B3BiAsSb (11-20) (No. 156), 7.3 Å thick film
functional: DFT (PBEsol)
VBM depth below vacuum: 4.66 eV

Ru3Pt (111) (No. 221), 4.4 Å thick film
functional: DFT (PBEsol)
density of states within about 0.2 eV of the Fermi energy: 1.498 states/eV per atom